First-principles data

* AgFeI$_4$ (No. 121): r2SCAN+rVV10 mass density 5.03 g/cm^3, cohesive energy per atom 2.62 eV atom⁻¹
* CsNa$_3$CdTe$_3$ (No. 25): HSEsol magnetic moment per atom 0.00 Bohr magnetons per atom
* Cs$_5$GdS$_4$ (No. 23): PBE atomic volume 45.9 Å3/atom
* LiLaI$_2$ (No. 194): r2SCAN+rVV10 atomic volume 29.9 Å3/atom
* LaY2Ni9 (R-3m): r²SCAN magnetic moment per atom 0.14 Bohr magnetons per atom
* KTiBr$_3$ (No. 194): r2SCAN+rVV10 calculated minimum direct band gap 0.82 eV
* Li$_3$Mn$_2$As$_2$ (No. 99): r²SCAN magnetic moment per atom 0.00 Bohr magnetons per atom
* BiW3O9 (P6/mmm): r²SCAN atomic volume 13.8 Å3/atom
* Ba$_2$Ni$_3$F$_{12}$ (No. 2), gap: HSE06, wavelength: 589, thickness: 500: r2SCAN+U with independent particles and HSE06's gap, where absorption reaches 1 per μm (remark: by direct transitions alone, 0.08 eV above the indirect gap) photon energy at which the absorption coefficient reaches 1 μm⁻¹ 1.56 eV
* Ca$_4$In$_2$N (No. 141): PBE atomic volume 25.3 Å3/atom
* K$_2$CoI$_4$ (No. 4): r2SCAN+U+rVV10 ΔE$_f$ -1.10 eV atom⁻¹
* CrAt$_3$ (No. 148): HSE06+D3 atomic volume 34.5 Å3/atom
* BaBi$_2$O$_4$ (No. 12): r2SCAN+rVV10 atomic volume 18.8 Å3/atom
* tetragonal perovskite BaTiO$_3$: r2SCANh calculated minimum direct band gap 3.55 eV, mass density 6.01 g/cm^3, E$_{hull}$ (compound itself excluded from the hull) -38 meV per atom [observed: smallest direct gap = 3.05 eV (tetragonal, single crystal, 298 K, from k^2 extrapolation, optical absorption edge), density = 6.08 g/cm³]
* CsAg2CuSe3 (P42/mmc): r2SCAN+rVV10 ΔE$_f$ -0.45 eV atom⁻¹
* Cs$_4$Au$_2$O (No. 51): r2SCAN+rVV10 magnetic moment per atom 0.00 Bohr magnetons per atom